At the HSE06 on r2SCAN+rVV10 geometries level, polar Pca2₁ ZrO2 containing Co on 3.12% of cation sites together with compensating O-site vacancies on 1.56% of O sites (σ = 0, single SQS configuration, Zr31CoO63) (remark: not checked against measurements) shows a calculated band gap (counting any defect levels) of 4.26 eV.

According to rev-vdW-DF2, the surface step WHCl4* + H* → WCl4* + H2* on the (110) face of tungsten (remark: this method puts whole depositions too far uphill) has a reaction energy (each species adsorbed separately) of 0.71 eV.

At the LDA level, Dy-doped tetragonal (P42/nmc) HfO2 with Dy on 18.8% of cation sites and compensating vacancies on 4.69% of O sites (σ = 0, single SQS configuration, Hf26Dy6O61) (remark: the same calculation in r2SCAN+rVV10 missed its lab check; the tetragonal cell is distorted, and is tetragonal only on average; nearer to cubic than to tetragonal) shows a mean static permittivity (at fixed strain) of 30.5, a lowest principal static permittivity (at fixed strain) of 25.0, a middle principal static permittivity (at fixed strain) of 32.4 and a highest principal static permittivity (at fixed strain) of 34.2.

According to PBEsol ΔSCF on r2SCAN+rVV10 geometries, a Hf atom (in C6H17HfN2O; bonded to 2 N and O, and to 3 O of the surface) of the adsorbed product of the step O-Hf(NEtMe)3* + H2O → O-Hf(NEtMe)2(OH)* + HNEtMe (earlier: Hf(NEtMe)4 binds at O-H and loses NEtMe as HNEtMe) on surface-hydroxylated m-HfO2(001) (7.6 OH_br/nm²) (surface coverage 0.95 nm⁻²) (remark: not checked against measurements; the product may have lower forms; less sure for a transition metal in a compound) has a core-level Hf 4f7/2 binding-energy shift (relative to Hf bonded to 4 N in gaseous Hf(NEtMe)4) of 0.59 eV.

At the ωB97M-V/SMD//B3LYP-D4 level, the first transition state in the aqueous cleavage of the Si-O bond of Si(OH)3-OSiH3 (a cluster model of SiO2) by F⁻ with NH4⁺ (3 further explicit waters, etchant at 1 mol/L, its parts already together, associative path; at this point: Si-F forms) shows a Si-O Wiberg bond order (bond to the leaving group) of 0.64, an intrinsic atomic orbital charge on the central Si of 1.89 e, an intrinsic atomic orbital charge on the leaving O of -1.03 e and a Si-F Wiberg bond order (forming bond) of 0.24.

At the CCSD(T)//ωB97X-D3(BJ) level, the gas-phase dissociation Si2H5(NiPr2) → SiH2(NiPr2) + SiH3 (parent molecule: (diisopropylamino)disilane) (remark: not checked against measurements) shows a bond dissociation energy at 0 K of 3.13 eV.

At the r2SCAN+rVV10 level, a free-standing (110) film of 8 cation layers cut from monoclinic (P21/c) ZrO2 (with 1 HCl taken up on each face per 39 Å² cell) (remark: the same calculation in HSE06 missed its lab check; sensitive to the arrangement of H; the k-mesh can miss a band edge) shows an ionisation energy (from the bulk band edge, mean of both faces) of 8.14 eV.

At the ωB97M-V//ωB97X-D3(BJ) level, ion-pair production in the gas phase (e + NbOF → NbF⁺ + O⁻ + e) (remark: not checked against measurements; unsure, as CCSD(T) disagrees) shows a thermochemical threshold energy at 0 K of 13.09 eV.

At the r2SCAN+rVV10 level, wurtzite AlN alloyed with Sc at 45.8% of the cation sites (zero stress, single Al26Sc22N48 SQS, monodomain state) shows a piezoelectric constant e31 of -0.85 C/m², a piezoelectric constant e15 of -0.17 C/m² and a piezoelectric constant e31,f of a clamped film of -4.21 C/m².

According to scalar-relativistic ωB97M-V, an isolated pair of neutral Ne and S atoms (lowest electronic state found, relative to the separate atoms) (remark: not checked against measurements) has an interaction energy (0.35 Å apart) of 1056.4 eV, an interaction energy (0.4 Å apart) of 768.5 eV, an interaction energy (0.45 Å apart) of 581.8 eV, an interaction energy (0.5 Å apart) of 453.1 eV, an interaction energy (0.6 Å apart) of 264.1 eV and an interaction energy (0.7 Å apart) of 149.9 eV.

According to HSE, La11Ni4In9 [Cmmm] (r2SCAN-relaxed structure, c < a < b) has a ballistic conductance per area (across the (111) plane) of 0.322 ×10¹⁵ S/m².

According to DD-PBE0, Cl occupying the oxygen site in amorphous 3:2:1 In-Ga-Zn oxide (O site originally coordinated by Zn (2.01 Å) and two In (2.04 and 2.10 Å)) (remark: a learned potential made the glass; not checked against measurements; one site in one model; the ion has left its site, so it's more like an interstitial near a neutral vacancy) has a transition level below conduction band (+1/-1) of -0.34 eV.

At the r2SCAN with HSE06 band edges level, germanium-site boron (BGe) in argutite (germania) (under the most favourable growth conditions for the dopant, Δμ_B = -4.7 eV and Δμ_Ge = -3.25 eV relative to the elemental phases) (remark: not checked against measurements) shows a formation energy with Fermi level at valence band top (charge +3) of 1.96 eV, a formation energy with Fermi level at valence band top (charge +2) of 2.31 eV, a formation energy with Fermi level at valence band top (charge -1) of 5.25 eV and a formation energy with Fermi level in mid gap of 3.37 eV.

At the ωB97M-V//PBE0-D3(BJ) level, the gas-phase reaction Mo(NMe2)6 → MoH(NMe2)5 + MeN=CH2 (remark: not checked against measurements) shows a reaction enthalpy at 298 K of 152.2 kJ/mol, a Gibbs energy of reaction at 298 K and 1 bar of 84 kJ/mol, a Gibbs energy of reaction at 500 K and 1 bar of 39 kJ/mol and a Gibbs energy of reaction at 700 K and 1 bar of -5 kJ/mol.

According to optB88-vdW//rev-vdW-DF2, the bond-breaking step that turns adsorbed CH3C(CH)NCCH into adsorbed CH3C(C)NCCH plus hydrogen adatom on Co/Si-terminated CoSi(100) (remark: not checked against measurements) has a reaction energy (each species adsorbed separately) of 0.67 eV.

According to RPBE on rescaled PBEsol geometries, the triangular-microfaceted close-packed step (B step) between N-terminated (111) terraces of titanium mononitride [Fm-3m] (1 ML step without reconstruction, from vicinal (553) (w_terrace = 11.2 Å), 2nd most stable step-edge termination at mid-range μ in PBEsol, CN_min = 2 (N), ΔN_N = +0.33 per period referenced to bulk and terraces) (remark: the same calculation in r2SCAN+rVV10 missed its lab check; a single point with large forces left, so relaxing it would change the energy; may include a rearrangement that the flat terrace's cell can't make; the unreconstructed terrace may be unstable against steps) has a step formation energy per period (chemical potentials midway between the pure elements' limits) of 1885 meV, a step formation energy per length (chemical potentials midway between the pure elements' limits) of 622.6 meV/Å, a step formation energy per period (Ti-rich, at pure Ti's chemical potential) of 2396 meV and a step formation energy per period (N-rich, at pure N's chemical potential) of 1373 meV.

At the RPBE level, Cu at the (11-22)[1-100] symmetric tilt grain boundary in hcp Ru (one solute atom per 0.95 nm²) (remark: the same calculation in r2SCAN missed its lab check) shows a segregation energy from a substitutional site in bulk Ru (negative if bound) (most stable site) of -0.24 eV.

According to HSE06 ΔSCF on r2SCAN+rVV10 geometries, an N atom (in a molecule with no bond to the surface; bonded to 2 C and Zr; one of 3 alike) of intact adsorbed ZrCp(NMe2)3 on amorphous SiO2 with 4.1 OH per nm² (coverage 0.69 per nm²) (remark: not checked against measurements; one small patch, and a learned potential made the glass; the surface is metastable, as it has a lower form; at best metastable, as a reacted form is lower) has a core-level N 1s binding-energy shift (relative to N bonded to 2 C and Zr in gaseous ZrCp(NMe2)3) of 0.52 eV.

At the RPBE//rev-vdW-DF2 level, SiH2Cl2 adsorbed on Si-terminated Mo3Si(110) (remark: the same calculation in rev-vdW-DF2 missed its lab check on binding energies; some starts fell apart, so it may be short-lived) shows a harmonic free energy of adsorption at 10 Pa (200 °C) of 0.50 eV, a harmonic free energy of adsorption at 10 Pa (300 °C) of 0.77 eV and a harmonic free energy of adsorption at 10 Pa (400 °C) of 1.03 eV.

According to r²SCAN, an O atom (bonded to 2 In and 2 Ga; 3.68 Å from the defect) at an O vacancy (charge +2; the missing O was bonded to 2 In and 1 Ga; nearest metals Ga at 2.1 Å, In at 2.4 Å, In at 2.7 Å, Ga at 3.0 Å and Ga at 3.4 Å) in amorphous In-Ga-O with In:Ga = 1:2 (remark: not checked against measurements; a learned potential made the glass; without the cell's charged background, about 0.2 eV higher per unit of positive charge; with the core hole its sign may differ) has an initial-state O 1s binding-energy shift (relative to its element's mean in the defect-free film) of 0.07 eV and an initial-state O 1s binding-energy shift (relative to the same atom without the defect) of -0.18 eV.

According to r2SCAN+rVV10, an MFM capacitor at V = 0 (film: Pca21 HfO2 (001), both electrodes: TaC (111) with Ta termination) (8 cation planes thick, rock-salt TaC strained to fit the film, abrupt single-domain model, polarization counted from cubic fluorite, at the interface that the polarization points away from) (remark: not checked against measurements) has a distance from the film's outermost cations to the electrode's first plane of 2.91 Å, a buckling of the electrode's first plane of 0.12 Å, a Bader charge of the nearer half of the electrode of 5.23 e/nm², a mean Bader charge of the film's outermost O of -1.35 e and a greatest height of the film's O beyond its outermost cations of 1.61 Å.

At the r²SCAN level, an O atom (bonded to 3 Ga; 3.39 Å from the defect) at interstitial H (charge +1; as a hydroxyl; nearest metals Ga at 2.4 Å, Ga at 2.5 Å, Ga at 2.6 Å, Ga at 2.7 Å and Ga at 3.2 Å) in glassy Ga2O3 (remark: not checked against measurements; a learned potential made the glass; without the cell's charged background, about 0.2 eV higher per unit of positive charge; with the core hole its sign may differ) shows an initial-state O 1s binding-energy shift (relative to its element's mean in the defect-free film) of 0.61 eV and an initial-state O 1s binding-energy shift (relative to the same atom without the defect) of 0.04 eV.

According to LC-ωPBE-D3(BJ)/SMD//B3LYP-D4 with no outer waters, the aqueous conversion of [Ni(OH)(H2O)5]²⁺ (octahedral, quartet) to [Ni(OH)(H2O)5]²⁺ (octahedral, doublet) (remark: not checked against measurements; a ligand is largely a radical, so the oxidation state is only formal) has a standard Gibbs energy change at 25 °C of 15.0 kJ/mol.

According to scalar-relativistic r2SCAN, an isolated Cs⁰–Hf⁰ atom pair (lowest electronic state found, unrestricted calculation) has a net number of unpaired spins (2.8 Å apart) of 3 and a net number of unpaired spins (3 Å apart) of 3.